With PBE+D3(BJ), we obtain for a 2D form of In$_{3}$Te$_{4}$ (#166) (2-layer) a DOS within ~0.2 eV of E$_{F}$ of 0.217 states/eV per atom. With revPBE, we obtain for the (10$\bar{1}$0) surface of AlCu (#166) (film thickness 4.0 Å) (remark: doubtful: it includes the strain energy of another functional's geometry) a surface energy of 1.2 J m⁻². Calculations on HfN$_{2}$Zr (#187) (at a (0001) biaxial strain of -1.2%) with DFT-PBE yield a DOS within ~0.4 eV of E$_{F}$ of 0.256 states/eV per atom. With DFT (LDA), we obtain for As$_{\mathrm{Se}}$ (site 1 of 3) in Mo$_{2}$Se$_{3}$Te (#156) (-3% (0001) epitaxial strain, dopant fraction 1/12) (remark: doubtful: it includes the strain energy of another functional's geometry) a ΔE$_{sub}$ of 1.4 eV. Calculations on a (010) thin film of titanium disilicide (t ≈ 10 Å, outermost Si atoms replaced with Ge) with DFT-PBEsol yield a DOS within ~0.2 eV of E$_{F}$ of 0.523 states/eV per atom. Calculations on orthorhombic NiGe (Pnma) with DFT-r2SCAN yield an E$_{f}$ of -0.3 eV atom⁻¹. Calculations on chromium tantalate (#65) with DFT-PBEsol yield an E$_{f}$ of -2.5 eV atom⁻¹. With DFT-PBE, we obtain for the (100) surface of AgCl$_{5}$Na$_{4}$ (#71) (film thickness 6.0 Å) a surface energy of 0.3 J m⁻². With DFT-r2SCAN, we obtain for calcium cyanamide (#166) a lattice parameter along the a axis of 3.688 Å, a unit-cell edge length c of 14.83 Å, a mass density of 2.284 g/cm³, a mean nearest-neighbor separation of 1.539 Å and a shortest interatomic distance of 1.230 Å. Measurements on it find a = 3.67, c = 14.85 Å (CsCl2I type) and a density of 2.29 g/cm³ (hexagonal, 298 K). Calculations on a 2D form of Al$_{2}$SSe with DFT-PBE yield a valence band maximum below the vacuum level of 6.0 eV. Calculations on the (001) surface of FeB-type hafnium monosilicide (#62) (film thickness 5.2 Å) with CHGNet 0.3.0 (machine-learned potential) yield a surface energy of 1.4 J m⁻². Calculations on Ag$_{\mathrm{Mg}}$ in magnesium chromite (#141) (1 in every 4 substituted) with DFT-r2SCAN (remark: doubtful) yield a net spin magnetisation per cell of 0.000 Bohr magnetons and a maximum local spin moment of 2.809 Bohr magnetons.